- monoclinic BaMg3Pt2 in C2/m, #12: DFT-r2SCAN magnetization M 0.0 μB/atom
- Ac5GaTe4 in I4/m: DFT-r2SCAN magnetization M 0.0 μB/atom
- CaAg2O4 in I41/a: DFT-HSE06 magnetization M 0.0 μB/atom
- rhombohedral NaInO2 (sodium indate) in R-3m, #166: DFT-r2SCAN magnetization M 0.0 μB/atom
- monoclinic Ba2MnO3 in C2/c, #15: r2SCAN+U magnetization M 0.0 μB/atom
- tetragonal NaFe47Ge16 in I4/mmm, #139: DFT-r2SCAN magnetization M 1.9 μB/atom
- orthorhombic RhSn11O24 in Pmmm, #47: DFT-r2SCAN magnetization M 0.0 μB/atom
- rhombohedral ordered Hg0.2Cd0.8Se in R3m, #160: HSE06+D3 magnetization M 0.0 μB/atom